crystal  system  functional  remark  standard Gibbs energy change at 25 °C [kJ/mol]
aqueous conversion of [Cu(OH)3(H2O)] (square planar, singlet) to [CuO(OH)(H2O)3] (square pyramidal, triplet)  liquid water as the balancing species  r2SCAN-D4/SMD//B3LYP-D4 with no outer waters  not checked against measurements  91.0
aqueous conversion of [RuO2F(OH)(H2O)] (trigonal bipyramidal, triplet) to [RuO2F(OH)(H2O)] (trigonal bipyramidal, singlet)  -  r2SCAN-D4/SMD//B3LYP-D4 with no outer waters  not checked against measurements  7.0
the aqueous conversion of [Cr(C2H7NO)(H2O)5]³⁺ (octahedral, quartet, ligand bound by 1 alcohol O, protonated at amine N) to [Cr(C2H7NO)(H2O)4]³⁺ (octahedral, quartet, ligand bound by 1 alcohol OH and 1 amine N, protonated at coordinated alcohol O)  balanced by liquid water; ligand, in any protonation state: ethanolamine  LC-ωPBE-D3(BJ)/SMD//B3LYP-D4 with no outer waters  not checked against measurements  -3.2
the aqueous conversion of [Mg(C6H4O2)(H2O)4] (octahedral, singlet, ligand bound by 2 phenolic O) to [Mg(C6H4O2)(H2O)3] (trigonal bipyramidal, singlet, ligand bound by 2 phenolic O)  balanced by liquid water; ligand, in any protonation state: catecholate  PBE0-D3(BJ)/SMD//B3LYP-D4 with no outer waters  not checked against measurements  3.5
aqueous conversion of [Cu(C6H4NO2)(H2O)] (T-shaped, singlet, ligand bound by 1 carboxyl O and 1 ring N) to [Cu(C6H4NO2)(H2O)2] (tetrahedral, singlet, ligand bound by 1 carboxyl O and 1 ring N)  balanced by liquid water; ligand, in any protonation state: picolinate  ωB97M-V/SMD//B3LYP-D4 with 12 explicit outer waters and a learned potential's vibrations  not checked against measurements; unsure by about 10 kJ/mol  11.0
aqueous conversion of C10H17N2O8⁺ (singlet, protonated at amine N ×2 and carboxyl O ×3) to C10H17N2O8⁺ (singlet, protonated at amine N and carboxyl O ×4)  ligand, in any protonation state: ethylenediaminetetraacetate  ωB97M-V/SMD//B3LYP-D4 with no outer waters  not checked against measurements  -3.6
aqueous conversion of [Ge(HO2)(OH)3(H2O)] (trigonal bipyramidal, singlet, ligand bound by 1 O, protonated at O) to [Ge(HO2)(OH)3] (tetrahedral, singlet, ligand bound by 1 O, protonated at O)  balanced by liquid water; ligand, in any protonation state: peroxide  ωB97M-V/SMD//B3LYP-D4 with 12 explicit outer waters and a learned potential's vibrations  not checked against measurements; unsure by about 10 kJ/mol  20.0
the aqueous conversion of [Cu(C3H6NO2)(H2O)] (T-shaped, singlet, ligand bound by 1 amine N and 1 carboxyl O) to [Cu(C3H6NO2)(H2O)2] (seesaw, singlet, ligand bound by 1 amine N and 1 carboxyl O)  balanced by liquid water; ligand, in any protonation state: L-alaninate  ωB97M-V/SMD//B3LYP-D4 with 12 explicit outer waters and a learned potential's vibrations  not checked against measurements; unsure by about 10 kJ/mol  3.0
aqueous conversion of [ZrCl(OH)(H2O)6]²⁺ (dodecahedral, singlet) to [ZrCl(OH)(H2O)5]²⁺ (pentagonal bipyramidal, singlet)  liquid water as the balancing species  r2SCAN-D4/SMD//B3LYP-D4 with no outer waters  not checked against measurements  -3.2
aqueous conversion of [MoF4(OH)2]²⁻ (octahedral, triplet) to [MoOF4(H2O)]²⁻ (octahedral, singlet)  liquid water as the balancing species  ωB97M-V/SMD//B3LYP-D4 with no outer waters  not checked against measurements  67.6
aqueous conversion of [Zn(NH3)5]²⁺ (trigonal bipyramidal, singlet) to [Zn(NH3)5(H2O)]²⁺ (octahedral, singlet)  liquid water as the balancing species  ωB97M-V/SMD//B3LYP-D4 with 12 explicit outer waters and a learned potential's vibrations  not checked against measurements; unsure by about 10 kJ/mol  8.0
aqueous conversion of [Sr(H2PO4)(H2O)7]⁺ (square antiprismatic, singlet, ligand bound by 1 phosphoryl O, protonated at phosphoryl O ×2) to [Sr(H2PO4)(H2O)8]⁺ (tricapped trigonal prismatic, singlet, ligand bound by 1 phosphoryl OH, protonated at coordinated phosphoryl O and phosphoryl O)  balanced by liquid water; ligand, in any protonation state: phosphate  LC-ωPBE-D3(BJ)/SMD//B3LYP-D4 with no outer waters  not checked against measurements  27.7
aqueous conversion of [Ni(OH)2(H2O)4] (octahedral, triplet) to [Ni(OH)2(H2O)3] (square pyramidal, triplet)  liquid water as the balancing species  PBE0-D3(BJ)/SMD//B3LYP-D4 with no outer waters  not checked against measurements  -2.6
aqueous conversion of [ZrCl(OH)4(H2O)]⁻ (distorted octahedral, singlet) to [ZrCl(OH)4]⁻ (trigonal bipyramidal, singlet)  liquid water as the balancing species  r2SCAN-D4/SMD//B3LYP-D4 with no outer waters  not checked against measurements  2.8
aqueous conversion of [Zn(C2H7NO)2(H2O)2]²⁺ (octahedral, singlet, ligand bound by 2 alcohol OH and 2 amine N, protonated at coordinated alcohol O ×2) to [Zn(C2H7NO)2(H2O)]²⁺ (trigonal bipyramidal, singlet, ligand bound by 2 alcohol OH and 2 amine N, protonated at coordinated alcohol O ×2)  balanced by liquid water; ligand, in any protonation state: ethanolamine  r2SCAN-D4/SMD//B3LYP-D4 with no outer waters  not checked against measurements  4.4
aqueous conversion of [In(HO2)3(H2O)3] (octahedral, singlet, ligand bound by 3 O, protonated at O ×3) to [In(HO2)3(H2O)4] (pentagonal bipyramidal, singlet, ligand bound by 3 O, protonated at O ×3)  balanced by liquid water; ligand, in any protonation state: peroxide  r2SCAN-D4/SMD//B3LYP-D4 with no outer waters  not checked against measurements  17.8
the aqueous conversion of [Ni(C3H4N2)(OH)(H2O)4]⁺ (octahedral, triplet, ligand bound by 1 ring N, protonated at ring N) to [Ni(C3H4N2)(OH)(H2O)3]⁺ (square pyramidal, triplet, ligand bound by 1 ring N, protonated at ring N)  balanced by liquid water; ligand, in any protonation state: imidazole  ωB97M-V/SMD//B3LYP-D4 with no outer waters  not checked against measurements  3.8
the aqueous conversion of [Cu(CN)(H2O)3] (roughly tetrahedral, singlet, ligand bound by 1 C) to [Cu(CN)(H2O)2] (trigonal planar, singlet, ligand bound by 1 C)  balanced by liquid water; ligand, in any protonation state: cyanide  LC-ωPBE-D3(BJ)/SMD//B3LYP-D4 with no outer waters  not checked against measurements  -8.8
aqueous conversion of [Ce(C2O4)(H2O)6]²⁺ (square antiprismatic, singlet, ligand bound by 2 carboxyl O) to [Ce(C2HO4)(OH)(H2O)6]²⁺ (tricapped trigonal prismatic, singlet, ligand bound by 2 carboxyl O, protonated at carboxyl O)  balanced by liquid water; ligand, in any protonation state: oxalate  ωB97M-V/SMD//B3LYP-D4 with no outer waters  not checked against measurements  16.7
aqueous conversion of [TiO(H3SiO4)2(H2O)2] (square pyramidal, singlet, ligand bound by 2 O, protonated at O ×6) to [Ti(H3SiO4)2(OH)2(H2O)] (trigonal bipyramidal, singlet, ligand bound by 2 O, protonated at O ×6)  balanced by liquid water; ligand, in any protonation state: silicate  ωB97M-V/SMD//B3LYP-D4 with 12 explicit outer waters and a learned potential's vibrations  not checked against measurements; unsure by about 10 kJ/mol  9.0
aqueous conversion of [Ti(C3H6NO2)(OH)3(H2O)] (distorted octahedral, singlet, ligand bound by 1 amine N and 1 carboxyl O) to [Ti(C3H7NO2)(OH)4] (trigonal bipyramidal, singlet, ligand bound by 1 carboxyl O, protonated at amine N)  balanced by liquid water; ligand, in any protonation state: β-alaninate  ωB97M-V/SMD//B3LYP-D4 with no outer waters  not checked against measurements  -2.7
transformation of the singlet [HfCl(OH)4(H2O)]⁻ octahedron into the singlet [HfCl(OH)4]⁻ trigonal bipyramid with water as solvent  liquid water as the balancing species  PBE0-D3(BJ)/SMD//B3LYP-D4 with no outer waters  not checked against measurements  2.7
aqueous conversion of [Cu(C3H6NO3)(H2O)2] (distorted seesaw, singlet, ligand bound by 1 alcohol OH and 1 amine N, protonated at coordinated alcohol O) to [Cu(C3H6NO3)(H2O)] (T-shaped, singlet, ligand bound by 1 amine N and 1 carboxyl O, protonated at alcohol O)  balanced by liquid water; ligand, in any protonation state: L-serinate  LC-ωPBE-D3(BJ)/SMD//B3LYP-D4 with no outer waters  not checked against measurements; a structure keeps a stray imaginary mode  -13.6
the aqueous conversion of [Cu(CH2N5)(H2O)5]⁺ (octahedral, doublet, ligand bound by 1 ring N) to [Cu(CH2N5)(H2O)4]⁺ (square pyramidal, doublet, ligand bound by 1 ring N)  balanced by liquid water; ligand, in any protonation state: 5-aminotetrazolate  r2SCAN-D4/SMD//B3LYP-D4 with no outer waters  not checked against measurements  1.2
aqueous conversion of [Mn(H2O)6]²⁺ (octahedral, sextet) to [Mn(H2O)7]²⁺ (capped trigonal prismatic, sextet)  liquid water as the balancing species  ωB97M-V/SMD//B3LYP-D4 with 12 explicit outer waters and a learned potential's vibrations  not checked against measurements; unsure by about 10 kJ/mol  14.0
aqueous conversion of [Mn(OH)2(H2O)4]⁺ (octahedral, quintet) to [Mn(OH)2(H2O)3]⁺ (square pyramidal, quintet)  liquid water as the balancing species  PBE0-D3(BJ)/SMD//B3LYP-D4 with no outer waters  not checked against measurements  2.4
aqueous conversion of [Ba(C5H7O2)(H2O)7]⁺ (distorted tricapped trigonal prismatic, singlet, ligand bound by 2 carbonyl O) to [Ba(C5H7O2)(H2O)5]⁺ (capped octahedral, singlet, ligand bound by 2 carbonyl O)  balanced by liquid water; ligand, in any protonation state: acetylacetonate  r2SCAN-D4/SMD//B3LYP-D4 with no outer waters  not checked against measurements  1.7
aqueous conversion of [NbO(O2)2(H2O)2]⁻ (pentagonal bipyramidal, singlet, ligand bound by 4 O) to [Nb(O2)2(OH)2(H2O)]⁻ (pentagonal bipyramidal, singlet, ligand bound by 4 O)  balanced by liquid water; ligand, in any protonation state: peroxide  ωB97M-V/SMD//B3LYP-D4 with 12 explicit outer waters and a learned potential's vibrations  not checked against measurements; unsure by about 10 kJ/mol  4.0
aqueous conversion of [FeF3(OH)(H2O)2]⁻ (distorted octahedral, sextet) to [FeF3(OH)]⁻ (tetrahedral, sextet)  liquid water as the balancing species  LC-ωPBE-D3(BJ)/SMD//B3LYP-D4 with no outer waters  not checked against measurements  -32.6
aqueous conversion of [Pb(HO2)(OH)(H2O)2] (distorted seesaw, singlet, ligand bound by 1 O, protonated at O) to [Pb(H2O2)(OH)2] (trigonal pyramidal, singlet, ligand bound by 1 OH, protonated at O and coordinated O)  balanced by liquid water; ligand, in any protonation state: peroxide  r2SCAN-D4/SMD//B3LYP-D4 with no outer waters  not checked against measurements  4.9
aqueous conversion of [Fe(C2H8N2)(OH)(H2O)3]²⁺ (octahedral, sextet, ligand bound by 2 amine N) to [Fe(C2H9N2)(OH)2(H2O)3]²⁺ (octahedral, sextet, ligand bound by 1 amine N, protonated at amine N)  balanced by liquid water; ligand, in any protonation state: ethylenediamine  r2SCAN-D4/SMD//B3LYP-D4 with no outer waters  not checked against measurements  11.2
aqueous conversion of [FeCl3(H2O)3] (distorted octahedral, sextet) to [FeCl3(H2O)2] (trigonal bipyramidal, sextet)  liquid water as the balancing species  PBE0-D3(BJ)/SMD//B3LYP-D4 with no outer waters  not checked against measurements  3.4